Relaxed structures from a DFT study of Sc on Si's site at the Si core of the basal 90° Shockley partial in SiC (P63mc)

They can include metastable forms and reference structures, such as a clean host or a free molecule. Learned potentials proposed many of the starting structures, and made any amorphous part.

The defect in the dipole's cell (C448ScSi447, charge -1), relaxed in r2SCAN:
896
Lattice="19.5527 -20.1928 -1.5565 17.7566 20.1928 1.5522 0 0 12.3107" pbc="T T T"
Si 8.976 -2.386 -0.185
C 8.891 -5.505 -0.063
C 17.582 -17.966 -0.014
Si 19.371 -17.342 -0.009
C 19.455 -15.449 -0.01
Si 15.936 -14.8 -0.011
Si 21.243 -14.822 -0.011
C 15.968 -12.908 -0.011
C 21.284 -12.92 -0.013
Si 14.203 -12.279 -0.011
Si 19.511 -12.288 -0.012
Si 24.854 -12.304 -0.021
C 14.203 -10.405 -0.012
C 19.52 -10.396 -0.011
C 24.867 -10.393 -0.015
Si 12.428 -9.794 -0.013
Si 17.742 -9.767 -0.011
Si 23.084 -9.751 -0.012
Si 28.434 -9.752 -0.018
C 12.411 -7.919 -0.018
C 17.718 -7.874 -0.01
C 23.075 -7.843 -0.01
C 28.448 -7.825 -0.011
Si 8.884 -7.354 -0.035
Si 14.17 -7.285 -0.011
Si 19.488 -7.239 -0.009
Si 24.858 -7.188 -0.01
Si 30.247 -7.213 -0.013
C 14.128 -5.408 -0.008
C 19.431 -5.35 -0.007
C 24.82 -5.287 -0.005
C 30.289 -5.315 -0.01
Si 10.646 -4.888 -0.019
Si 5.413 -4.812 -0.022
Si 15.872 -4.749 -0.006
Si 21.198 -4.702 -0.008
Si 32.105 -4.696 -0.007
C 10.653 -3.057 -0.009
C 5.497 -2.925 -0.019
C 15.769 -2.858 0.001
C 21.074 -2.807 -0.01
C 32.242 -2.795 0.009
Si 13.986 -2.255 0.003
Si 3.797 -2.237 0.01
Si 19.259 -2.196 -0.005
Si 24.638 -2.11 0.03
Si 30.46 -2.146 -0.035
C 13.78 -0.367 0.027
C 19.044 -0.31 -0.001
C 36.021 -0.304 -0.006
Si 26.6 -4.583 0.051
C 4.06 -0.344 0.071
Si 5.935 0.245 0.122
Si 11.988 0.229 0.071
C 26.451 -2.714 0.243
Si 27.133 0.556 0.365
Si 9.405 0.205 1.201
C 8.076 -3.028 1.363
Si 25.056 0.544 1.409
C 8.966 2.096 1.413
C 20.235 -17.979 1.533
C 22.121 -15.464 1.529
C 16.805 -15.434 1.527
Si 18.583 -14.809 1.527
Si 23.92 -14.847 1.521
C 13.324 -12.886 1.528
C 18.622 -12.913 1.527
C 23.954 -12.936 1.521
Si 16.855 -12.284 1.527
Si 22.179 -12.292 1.525
C 11.548 -10.413 1.527
C 16.858 -10.4 1.527
C 22.191 -10.393 1.527
C 27.541 -10.405 1.521
Si 9.772 -9.809 1.524
Si 15.083 -9.779 1.528
Si 20.408 -9.76 1.528
Si 25.762 -9.747 1.524
C 9.765 -7.944 1.512
C 15.061 -7.896 1.526
C 20.389 -7.861 1.53
C 25.764 -7.828 1.528
Si 11.529 -7.328 1.526
Si 16.823 -7.258 1.529
Si 22.167 -7.22 1.529
Si 27.553 -7.179 1.533
C 6.261 -5.455 1.515
C 11.509 -5.466 1.529
C 16.768 -5.372 1.532
C 22.112 -5.328 1.532
C 27.563 -5.269 1.547
Si 8.033 -4.877 1.457
Si 13.241 -4.789 1.53
Si 18.523 -4.725 1.532
Si 23.887 -4.662 1.531
Si 29.392 -4.661 1.525
C 2.9 -2.87 1.541
C 13.165 -2.898 1.541
C 18.404 -2.832 1.535
C 23.737 -2.771 1.547
C 29.462 -2.764 1.518
Si 6.378 -2.357 1.526
Si 11.396 -2.311 1.526
Si 16.605 -2.217 1.542
Si 21.921 -2.172 1.54
Si 33.155 -2.18 1.537
C 21.67 -0.288 1.538
C 33.375 -0.284 1.504
Si 19.88 0.33 1.544
Si 35.169 0.335 1.525
Si 29.921 0.378 1.517
C 19.712 2.224 1.544
Si 5.183 2.799 1.544
Si 10.75 2.758 1.515
Si 16.148 2.821 1.546
Si 21.457 2.868 1.543
Si 31.853 2.885 1.542
C 5.25 4.7 1.535
C 10.686 4.66 1.53
C 16.063 4.712 1.542
C 21.388 4.754 1.548
C 31.918 4.775 1.543
Si 7.057 5.312 1.508
Si 12.468 5.317 1.539
Si 17.834 5.356 1.543
Si 28.42 5.454 1.549
C 7.078 7.233 1.526
C 12.443 7.226 1.54
C 17.796 7.251 1.543
C 23.114 7.289 1.55
C 28.423 7.32 1.544
Si 10.654 7.857 1.537
Si 16.012 7.87 1.543
Si 21.339 7.89 1.545
Si 26.648 7.914 1.549
C 10.66 9.773 1.541
C 16.009 9.763 1.543
C 21.328 9.768 1.542
C 26.643 9.776 1.539
Si 14.232 10.401 1.543
Si 19.559 10.397 1.543
Si 24.867 10.383 1.54
C 14.259 12.305 1.546
C 19.575 12.288 1.543
C 24.867 12.251 1.535
Si 16.046 12.929 1.546
Si 21.35 12.9 1.541
C 16.108 14.822 1.549
C 21.395 14.782 1.542
Si 17.901 15.45 1.549
Si 27.636 -2.1 1.618
C 11.153 -0.422 1.592
C 1.353 -0.316 1.551
C 16.384 -0.331 1.559
Si 3.157 0.304 1.567
Si 14.565 0.284 1.583
C 3.356 2.196 1.551
C 14.376 2.177 1.55
C 30.08 2.279 1.557
C 24.895 2.4 1.553
Si 26.651 2.998 1.608
C 26.656 4.855 1.579
Si 23.139 5.411 1.555
C 18.022 17.346 1.556
Si 16.274 17.992 1.554
C 28.144 -0.238 1.725
C 6.749 -0.521 1.758
C 8.28 -0.527 2.472
Si 8.811 -2.357 2.906
Si 8.884 -7.341 3.046
C 8.88 -5.481 3.02
Si 10.619 -4.833 3.05
Si 24.673 -2.118 3.044
C 30.821 -0.254 3.012
C 24.395 -0.232 3.007
Si 7.942 2.722 2.971
C 7.954 4.644 3.025
C 17.576 -17.965 3.066
Si 19.367 -17.341 3.069
C 19.453 -15.448 3.067
Si 15.946 -14.786 3.067
Si 21.241 -14.821 3.066
C 15.975 -12.9 3.067
C 21.282 -12.919 3.064
Si 14.206 -12.282 3.069
Si 19.51 -12.288 3.066
Si 24.856 -12.307 3.057
C 14.205 -10.408 3.067
C 19.519 -10.396 3.067
C 24.868 -10.396 3.063
Si 12.431 -9.799 3.065
Si 17.74 -9.768 3.067
Si 23.085 -9.751 3.066
Si 28.435 -9.757 3.063
C 12.417 -7.929 3.06
C 17.717 -7.876 3.068
C 23.076 -7.842 3.068
C 28.447 -7.832 3.072
Si 14.172 -7.286 3.064
Si 19.487 -7.241 3.069
Si 24.861 -7.19 3.066
Si 30.241 -7.206 3.073
C 14.13 -5.409 3.065
C 19.428 -5.352 3.072
C 24.831 -5.282 3.067
C 30.272 -5.292 3.081
Si 5.415 -4.817 3.064
Si 15.871 -4.748 3.071
Si 21.194 -4.705 3.071
Si 32.097 -4.7 3.072
Si 26.627 -4.613 3.075
C 5.504 -2.94 3.072
C 10.576 -2.938 3.056
C 15.764 -2.854 3.078
C 21.06 -2.814 3.076
C 32.198 -2.806 3.076
C 26.572 -2.685 3.105
Si 3.794 -2.247 3.08
Si 13.976 -2.249 3.085
Si 19.252 -2.199 3.077
Si 30.418 -2.12 3.061
C 13.694 -0.367 3.14
C 3.979 -0.348 3.109
C 19.032 -0.314 3.076
C 36.012 -0.302 3.076
Si 5.769 0.242 3.146
Si 0.51 0.322 3.094
Si 17.238 0.311 3.087
Si 22.542 0.361 3.052
Si 32.564 0.355 3.05
C 6.07 2.133 3.067
C 11.659 2.12 3.086
C 17.062 2.205 3.083
C 22.343 2.251 3.084
C 32.71 2.252 3.076
Si 2.489 2.832 3.092
Si 13.449 2.783 3.09
Si 18.817 2.845 3.08
Si 24.061 2.934 3.104
Si 34.483 2.867 3.076
Si 29.272 2.991 3.092
C 13.374 4.681 3.08
C 18.734 4.732 3.082
C 24.022 4.808 3.104
C 29.296 4.846 3.083
Si 9.758 5.281 3.064
Si 15.154 5.335 3.082
Si 20.495 5.376 3.084
Si 25.776 5.448 3.111
Si 31.066 5.43 3.082
C 9.758 7.209 3.074
C 15.122 7.238 3.081
C 20.46 7.265 3.083
C 25.765 7.315 3.093
Si 7.979 7.868 3.068
Si 13.333 7.86 3.081
Si 18.681 7.879 3.082
Si 23.991 7.906 3.088
Si 29.308 7.914 3.083
C 13.336 9.763 3.082
C 18.673 9.766 3.082
C 23.983 9.773 3.081
Si 11.557 10.416 3.082
Si 16.9 10.399 3.082
Si 22.211 10.392 3.081
C 11.579 12.333 3.088
C 16.925 12.296 3.084
C 22.219 12.272 3.079
Si 13.375 12.946 3.085
Si 18.704 12.918 3.083
Si 23.993 12.869 3.073
C 13.431 14.843 3.09
C 18.763 14.808 3.086
Si 20.546 15.428 3.084
Si 15.237 15.465 3.09
C 15.362 17.362 3.097
Si 18.923 17.98 3.095
Si 11.818 0.22 3.187
C 27.52 2.379 3.151
Si 27.869 0.562 3.436
Si 8.341 0.215 4.293
C 8.062 -3.007 4.496
Si 29.967 0.531 4.47
C 8.795 2.083 4.503
C 20.234 -17.977 4.607
Si 22.039 -17.357 4.61
C 22.12 -15.462 4.603
C 16.803 -15.437 4.606
Si 18.582 -14.811 4.607
Si 23.92 -14.846 4.596
C 13.32 -12.893 4.608
C 18.622 -12.914 4.606
C 23.954 -12.936 4.597
Si 16.855 -12.284 4.607
Si 22.179 -12.292 4.602
C 11.549 -10.413 4.604
C 16.858 -10.4 4.607
C 22.191 -10.392 4.604
C 27.54 -10.409 4.598
Si 9.773 -9.81 4.599
Si 15.083 -9.778 4.606
Si 20.409 -9.759 4.606
Si 25.762 -9.748 4.602
C 9.766 -7.946 4.585
C 15.06 -7.894 4.605
C 20.391 -7.859 4.607
C 25.762 -7.826 4.607
Si 11.528 -7.325 4.59
Si 16.822 -7.258 4.607
Si 22.17 -7.218 4.607
Si 27.549 -7.175 4.611
C 6.261 -5.462 4.597
C 11.507 -5.46 4.582
C 16.767 -5.373 4.61
C 22.121 -5.322 4.609
C 27.539 -5.247 4.622
Si 8.024 -4.868 4.556
Si 13.247 -4.8 4.604
Si 18.521 -4.726 4.61
Si 23.902 -4.662 4.607
Si 29.345 -4.606 4.606
C 2.905 -2.865 4.62
C 13.18 -2.919 4.613
C 18.397 -2.834 4.614
C 23.797 -2.761 4.6
C 29.347 -2.634 4.601
Si 11.415 -2.365 4.626
Si 6.382 -2.298 4.608
Si 16.603 -2.218 4.617
Si 21.939 -2.172 4.604
Si 33.136 -2.179 4.606
C 1.369 -0.316 4.641
C 16.395 -0.331 4.625
C 21.68 -0.29 4.582
C 33.366 -0.285 4.606
Si 14.589 0.286 4.641
Si 19.882 0.328 4.603
Si 35.163 0.335 4.616
Si 25.111 0.389 4.602
C 3.371 2.19 4.634
C 14.391 2.18 4.623
C 19.711 2.222 4.618
C 24.949 2.29 4.634
C 30.137 2.385 4.622
Si 10.681 2.686 4.598
Si 5.203 2.785 4.627
Si 16.155 2.825 4.621
Si 21.455 2.867 4.619
Si 31.887 2.93 4.618
C 10.653 4.62 4.61
C 5.257 4.69 4.615
C 16.067 4.714 4.62
C 21.386 4.754 4.622
C 31.938 4.804 4.619
Si 7.064 5.298 4.587
Si 12.451 5.296 4.616
Si 17.836 5.357 4.62
Si 23.134 5.42 4.629
Si 28.422 5.442 4.632
C 7.081 7.225 4.603
C 12.435 7.214 4.617
C 17.798 7.252 4.621
C 23.111 7.295 4.626
C 28.423 7.313 4.624
Si 10.652 7.855 4.614
Si 16.013 7.87 4.62
Si 21.337 7.892 4.622
Si 26.649 7.913 4.628
C 10.659 9.77 4.618
C 16.01 9.764 4.62
C 21.328 9.769 4.62
C 26.643 9.774 4.617
Si 14.233 10.402 4.62
Si 19.558 10.397 4.621
Si 24.869 10.385 4.618
C 14.26 12.306 4.623
C 19.576 12.287 4.621
C 24.869 12.256 4.612
Si 16.047 12.929 4.623
Si 21.35 12.899 4.619
C 16.109 14.822 4.626
C 21.395 14.78 4.621
Si 17.902 15.451 4.627
C 18.022 17.349 4.635
Si 16.272 17.993 4.633
Si 27.379 -2.06 4.672
C 6.597 -0.401 4.687
Si 3.185 0.3 4.666
Si 26.662 2.97 4.679
C 26.657 4.834 4.651
C 11.023 -0.535 4.836
C 26.888 -0.225 4.799
C 9.482 -0.555 5.513
Si 8.976 -2.386 5.971
C 17.582 -17.966 6.141
Si 19.371 -17.342 6.146
C 19.455 -15.449 6.145
Si 15.936 -14.8 6.145
Si 21.243 -14.822 6.144
C 15.968 -12.908 6.145
C 21.284 -12.92 6.142
Si 14.203 -12.28 6.145
Si 19.511 -12.288 6.144
Si 24.854 -12.305 6.135
C 14.203 -10.405 6.144
C 19.52 -10.396 6.144
C 24.866 -10.395 6.141
Si 12.428 -9.794 6.142
Si 17.741 -9.767 6.145
Si 23.085 -9.751 6.144
Si 28.435 -9.758 6.138
C 12.411 -7.919 6.137
C 17.718 -7.874 6.146
C 23.076 -7.842 6.146
C 28.447 -7.834 6.144
Si 8.884 -7.354 6.121
Si 14.17 -7.285 6.144
Si 19.488 -7.24 6.146
Si 24.86 -7.19 6.148
Si 30.241 -7.208 6.135
C 8.891 -5.505 6.092
C 14.127 -5.408 6.147
C 19.43 -5.351 6.148
C 30.271 -5.293 6.13
Si 10.646 -4.888 6.137
Si 5.414 -4.812 6.134
Si 15.872 -4.75 6.15
Si 21.196 -4.703 6.147
Si 32.091 -4.693 6.14
C 10.654 -3.057 6.147
C 5.498 -2.925 6.136
C 21.066 -2.809 6.141
C 32.179 -2.788 6.135
Si 19.255 -2.198 6.148
Si 30.381 -2.117 6.127
C 24.224 -0.256 6.105
C 36.021 -0.304 6.147
C 30.643 -0.222 6.081
Si 22.48 0.352 6.131
Si 32.497 0.365 6.124
C 11.685 2.121 6.142
Si 7.953 2.725 6.09
C 7.957 4.647 6.125
Si 9.758 5.284 6.144
Si 7.978 7.867 6.146
C 24.828 -5.28 6.153
Si 26.624 -4.614 6.182
C 15.768 -2.858 6.157
C 26.566 -2.685 6.218
Si 13.985 -2.255 6.159
Si 3.799 -2.237 6.165
Si 24.633 -2.116 6.169
C 13.779 -0.367 6.183
C 4.061 -0.344 6.226
C 19.042 -0.311 6.152
Si 11.988 0.228 6.226
Si 0.505 0.323 6.166
Si 17.233 0.311 6.166
C 6.1 2.142 6.183
C 17.059 2.204 6.162
C 22.336 2.25 6.153
C 32.698 2.253 6.155
C 27.507 2.354 6.232
Si 13.461 2.794 6.153
Si 18.817 2.842 6.159
Si 24.058 2.936 6.157
Si 29.263 2.938 6.179
Si 34.479 2.864 6.158
C 13.379 4.687 6.156
C 18.734 4.73 6.159
C 24.02 4.808 6.16
C 29.29 4.815 6.17
Si 15.157 5.338 6.157
Si 20.495 5.374 6.161
Si 25.777 5.442 6.183
Si 31.059 5.419 6.161
C 9.759 7.21 6.151
C 15.123 7.239 6.158
C 20.46 7.264 6.161
C 25.766 7.311 6.168
Si 13.334 7.859 6.155
Si 18.681 7.879 6.16
Si 23.991 7.905 6.163
Si 29.308 7.915 6.161
C 13.336 9.762 6.157
C 18.674 9.765 6.16
C 23.984 9.772 6.157
Si 11.558 10.413 6.157
Si 16.901 10.398 6.16
Si 22.212 10.391 6.158
C 11.581 12.328 6.16
C 16.926 12.295 6.161
C 22.22 12.271 6.157
Si 13.376 12.946 6.162
Si 18.705 12.918 6.161
Si 23.993 12.866 6.153
C 13.43 14.844 6.164
C 18.764 14.808 6.163
Si 20.548 15.431 6.162
Si 15.235 15.464 6.164
C 15.349 17.363 6.167
Si 18.928 17.98 6.174
Si 5.936 0.245 6.277
Si 27.159 0.534 6.534
Si 9.405 0.205 7.357
C 8.076 -3.028 7.518
Si 8.032 -4.877 7.613
Si 25.062 0.539 7.568
C 8.966 2.096 7.568
C 20.235 -17.979 7.688
C 22.121 -15.464 7.684
C 16.805 -15.435 7.683
Si 18.583 -14.81 7.683
Si 23.92 -14.847 7.677
C 13.324 -12.887 7.684
C 18.622 -12.913 7.682
C 23.954 -12.936 7.677
Si 16.855 -12.285 7.683
Si 22.179 -12.293 7.681
C 11.548 -10.414 7.683
C 16.858 -10.401 7.683
C 22.191 -10.393 7.682
C 27.541 -10.406 7.678
Si 9.772 -9.81 7.68
Si 15.083 -9.779 7.683
Si 20.408 -9.76 7.684
Si 25.762 -9.748 7.68
C 9.765 -7.944 7.667
C 15.061 -7.896 7.682
C 20.389 -7.862 7.685
C 25.764 -7.829 7.684
Si 11.529 -7.328 7.682
Si 16.823 -7.258 7.685
Si 22.167 -7.221 7.686
Si 27.554 -7.183 7.688
C 6.261 -5.456 7.671
C 11.509 -5.466 7.685
C 16.768 -5.373 7.687
C 22.112 -5.329 7.686
C 27.563 -5.274 7.695
Si 13.241 -4.789 7.685
Si 18.523 -4.725 7.687
Si 23.887 -4.665 7.691
Si 29.393 -4.664 7.688
C 2.9 -2.87 7.695
C 13.165 -2.898 7.697
C 18.404 -2.832 7.69
C 23.74 -2.773 7.681
C 29.468 -2.767 7.691
Si 6.378 -2.357 7.681
Si 11.396 -2.312 7.682
Si 16.605 -2.217 7.697
Si 21.922 -2.173 7.683
Si 33.155 -2.18 7.667
Si 27.642 -2.111 7.745
C 11.153 -0.422 7.747
C 1.353 -0.316 7.705
C 16.383 -0.331 7.714
C 21.673 -0.289 7.683
C 33.373 -0.283 7.652
Si 3.157 0.304 7.722
Si 14.565 0.284 7.739
Si 19.882 0.329 7.694
Si 35.168 0.335 7.677
Si 29.919 0.378 7.687
C 3.356 2.196 7.706
C 14.376 2.177 7.705
C 19.713 2.223 7.696
C 30.08 2.279 7.716
C 24.9 2.395 7.711
Si 5.183 2.799 7.699
Si 10.75 2.758 7.67
Si 16.148 2.821 7.701
Si 21.458 2.867 7.695
Si 31.853 2.886 7.7
C 5.249 4.7 7.691
C 10.686 4.66 7.686
C 16.063 4.712 7.698
C 21.388 4.754 7.699
C 26.658 4.849 7.731
C 31.918 4.775 7.699
Si 7.057 5.311 7.664
Si 12.468 5.316 7.694
Si 17.834 5.356 7.698
Si 23.139 5.411 7.705
Si 28.422 5.452 7.706
C 7.078 7.232 7.682
C 12.444 7.225 7.695
C 17.796 7.251 7.698
C 23.114 7.289 7.701
C 28.423 7.319 7.699
Si 10.655 7.854 7.692
Si 16.013 7.869 7.698
Si 21.339 7.89 7.699
Si 26.648 7.913 7.705
C 10.66 9.769 7.695
C 16.01 9.763 7.698
C 21.329 9.768 7.697
C 26.643 9.776 7.694
Si 14.232 10.4 7.697
Si 19.559 10.397 7.698
Si 24.868 10.383 7.696
C 14.26 12.303 7.698
C 19.576 12.287 7.699
C 24.867 12.251 7.69
Si 16.047 12.928 7.699
Si 21.351 12.899 7.697
C 16.11 14.821 7.7
C 21.396 14.781 7.698
Si 17.902 15.45 7.702
C 18.023 17.346 7.706
Si 16.276 17.993 7.701
Si 26.655 2.991 7.761
C 6.749 -0.521 7.913
C 28.145 -0.247 7.899
C 8.28 -0.527 8.628
C 26.468 -2.735 9.082
Si 8.811 -2.358 9.061
Si 7.941 2.722 9.127
C 17.578 -17.966 9.221
Si 19.367 -17.342 9.224
C 19.453 -15.448 9.222
Si 15.945 -14.789 9.223
Si 21.241 -14.821 9.221
C 15.975 -12.902 9.223
C 21.282 -12.919 9.22
Si 14.206 -12.281 9.224
Si 19.51 -12.288 9.222
Si 24.856 -12.306 9.214
C 14.205 -10.407 9.223
C 19.519 -10.396 9.223
C 24.868 -10.394 9.22
Si 12.431 -9.798 9.22
Si 17.741 -9.768 9.223
Si 23.084 -9.753 9.222
Si 28.434 -9.752 9.22
C 12.417 -7.929 9.215
C 17.717 -7.875 9.223
C 23.074 -7.846 9.224
C 28.448 -7.825 9.229
Si 8.884 -7.342 9.201
Si 14.172 -7.286 9.219
Si 19.487 -7.24 9.224
Si 24.857 -7.193 9.224
Si 30.248 -7.215 9.221
C 8.88 -5.481 9.175
C 14.131 -5.409 9.22
C 19.429 -5.352 9.226
C 24.82 -5.296 9.226
C 30.292 -5.319 9.219
Si 5.414 -4.817 9.22
Si 10.619 -4.833 9.205
Si 15.872 -4.747 9.226
Si 21.196 -4.704 9.226
Si 32.112 -4.703 9.218
Si 26.604 -4.598 9.207
C 5.503 -2.939 9.228
C 10.576 -2.938 9.212
C 15.765 -2.854 9.234
C 21.069 -2.812 9.227
C 32.263 -2.813 9.2
Si 3.792 -2.247 9.235
Si 13.977 -2.249 9.241
Si 19.257 -2.198 9.23
Si 30.496 -2.152 9.22
Si 24.676 -2.119 9.186
C 19.034 -0.313 9.228
C 30.829 -0.265 9.169
C 36.011 -0.303 9.228
C 24.377 -0.225 9.157
Si 0.51 0.321 9.248
Si 17.24 0.311 9.241
Si 22.538 0.362 9.201
Si 32.568 0.352 9.206
C 6.07 2.133 9.222
C 11.659 2.12 9.241
C 17.062 2.205 9.237
C 32.711 2.249 9.232
C 22.336 2.253 9.235
Si 2.489 2.832 9.248
Si 13.45 2.783 9.245
Si 18.817 2.844 9.234
Si 34.484 2.866 9.232
C 7.954 4.644 9.181
C 13.374 4.681 9.236
C 18.735 4.732 9.236
C 29.297 4.846 9.241
Si 9.758 5.281 9.22
Si 15.155 5.335 9.238
Si 20.495 5.376 9.238
Si 31.066 5.43 9.238
C 9.758 7.209 9.23
C 15.122 7.237 9.237
C 20.46 7.265 9.238
C 25.766 7.314 9.247
Si 7.979 7.868 9.225
Si 13.334 7.859 9.236
Si 18.682 7.879 9.237
Si 23.991 7.905 9.241
Si 29.308 7.914 9.239
C 13.336 9.763 9.237
C 18.673 9.766 9.237
C 23.983 9.772 9.235
Si 11.557 10.416 9.233
Si 16.9 10.399 9.237
Si 22.211 10.392 9.236
C 11.579 12.332 9.232
C 16.925 12.296 9.238
C 22.219 12.272 9.235
Si 13.375 12.946 9.234
Si 18.704 12.919 9.238
Si 23.993 12.868 9.229
C 13.431 14.842 9.23
C 18.763 14.808 9.24
Si 20.546 15.428 9.239
Si 15.237 15.465 9.236
C 15.363 17.362 9.231
Si 18.923 17.98 9.248
C 13.694 -0.367 9.296
C 3.978 -0.348 9.265
Si 5.769 0.242 9.301
Si 11.818 0.22 9.342
C 27.523 2.385 9.305
Si 24.05 2.947 9.256
Si 29.271 2.989 9.25
C 24.018 4.816 9.252
Si 25.775 5.446 9.265
Si 27.829 0.561 9.616
Si 8.341 0.215 10.449
Si 29.964 0.504 10.63
C 9.766 -7.946 10.74
Si 11.528 -7.325 10.745
C 11.507 -5.46 10.738
Si 8.024 -4.868 10.711
C 8.061 -3.007 10.651
C 29.656 -2.759 10.745
C 21.676 -0.288 10.737
C 8.795 2.083 10.658
Si 7.064 5.298 10.743
C 20.234 -17.978 10.762
Si 22.039 -17.357 10.766
C 22.12 -15.462 10.759
C 16.804 -15.437 10.761
Si 18.582 -14.811 10.762
Si 23.92 -14.846 10.752
C 13.321 -12.893 10.763
C 18.622 -12.914 10.761
C 23.954 -12.935 10.752
Si 16.855 -12.284 10.762
Si 22.178 -12.292 10.758
C 11.549 -10.413 10.759
C 16.858 -10.4 10.762
C 22.19 -10.394 10.76
C 27.541 -10.407 10.754
Si 9.772 -9.811 10.755
Si 15.083 -9.777 10.761
Si 20.409 -9.759 10.761
Si 25.765 -9.742 10.758
C 15.06 -7.893 10.76
C 20.39 -7.859 10.763
C 25.768 -7.818 10.763
Si 16.822 -7.257 10.762
Si 22.169 -7.218 10.763
Si 27.553 -7.145 10.767
C 6.261 -5.462 10.752
C 16.768 -5.372 10.765
C 22.119 -5.322 10.764
C 27.554 -5.193 10.778
Si 13.247 -4.8 10.759
Si 18.523 -4.725 10.766
Si 23.902 -4.66 10.762
Si 29.42 -4.616 10.758
C 2.901 -2.864 10.776
C 13.18 -2.92 10.769
C 18.403 -2.833 10.769
C 23.8 -2.759 10.756
Si 11.415 -2.365 10.782
Si 6.381 -2.298 10.764
Si 16.607 -2.217 10.773
Si 21.947 -2.169 10.76
Si 33.159 -2.185 10.761
Sc 27.529 -2.087 10.829
C 6.597 -0.401 10.843
C 1.367 -0.316 10.796
C 16.398 -0.331 10.78
C 33.374 -0.288 10.76
Si 3.184 0.299 10.822
Si 14.591 0.286 10.796
Si 19.882 0.329 10.758
Si 35.166 0.334 10.771
Si 25.059 0.433 10.762
C 3.37 2.19 10.789
C 14.392 2.18 10.779
C 19.708 2.223 10.772
C 24.914 2.328 10.787
C 30.13 2.369 10.779
Si 10.681 2.686 10.754
Si 5.203 2.785 10.783
Si 16.156 2.824 10.776
Si 21.451 2.868 10.773
Si 31.883 2.922 10.774
Si 26.649 2.965 10.837
C 10.653 4.62 10.765
C 5.257 4.69 10.77
C 16.068 4.714 10.775
C 21.385 4.756 10.777
C 26.653 4.834 10.806
C 31.936 4.799 10.775
Si 12.451 5.296 10.771
Si 17.837 5.357 10.776
Si 23.133 5.423 10.783
Si 28.419 5.441 10.788
C 7.081 7.225 10.759
C 12.435 7.215 10.773
C 17.798 7.252 10.776
C 23.11 7.297 10.78
C 28.423 7.313 10.779
Si 10.652 7.857 10.769
Si 16.014 7.87 10.775
Si 21.337 7.893 10.777
Si 26.649 7.913 10.783
C 10.66 9.773 10.772
C 16.01 9.764 10.775
C 21.327 9.77 10.775
C 26.643 9.774 10.772
Si 14.232 10.403 10.775
Si 19.558 10.398 10.776
Si 24.868 10.385 10.773
C 14.258 12.308 10.775
C 19.575 12.287 10.777
C 24.868 12.255 10.767
Si 16.046 12.93 10.776
Si 21.349 12.899 10.775
C 16.108 14.823 10.778
C 21.394 14.78 10.776
Si 17.901 15.451 10.78
C 18.021 17.349 10.786
Si 16.271 17.993 10.78
C 11.023 -0.535 10.991
C 26.777 -0.084 10.964
C 9.482 -0.555 11.668
C 30.662 -0.237 12.237
Si 7.953 2.725 12.246
C 24.2 -0.247 12.271
Si 0.505 0.323 12.323
Si 17.234 0.311 12.322
Si 22.468 0.355 12.293
Si 32.504 0.36 12.28
C 6.1 2.142 12.338
C 11.686 2.121 12.297
C 17.06 2.204 12.318
C 32.7 2.25 12.311
C 22.326 2.254 12.311
Si 13.462 2.795 12.308
Si 18.817 2.842 12.315
Si 29.258 2.94 12.334
Si 34.48 2.863 12.313
Si 24.044 2.951 12.313
C 7.958 4.647 12.28
C 13.379 4.688 12.311
C 18.735 4.731 12.315
C 24.015 4.818 12.32
C 29.29 4.817 12.324
Si 9.758 5.285 12.299
Si 15.158 5.338 12.312
Si 20.496 5.375 12.317
Si 25.775 5.444 12.338
Si 31.059 5.419 12.315
C 9.759 7.212 12.307
C 15.123 7.239 12.313
C 20.46 7.265 12.317
C 25.765 7.313 12.324
Si 7.979 7.868 12.301
Si 13.335 7.859 12.311
Si 18.682 7.879 12.316
Si 23.991 7.905 12.32
Si 29.308 7.915 12.316
C 13.337 9.762 12.312
C 18.673 9.766 12.315
C 23.983 9.772 12.313
Si 11.559 10.414 12.313
Si 16.9 10.399 12.315
Si 22.211 10.391 12.314
C 11.583 12.325 12.316
C 16.923 12.297 12.316
C 22.219 12.271 12.313
Si 13.376 12.946 12.317
Si 18.703 12.919 12.316
Si 23.993 12.866 12.308
C 13.434 14.843 12.32
C 18.762 14.809 12.318
Si 20.546 15.431 12.318
Si 15.238 15.464 12.319
C 15.365 17.361 12.323
Si 18.924 17.98 12.329
C 27.504 2.376 12.398
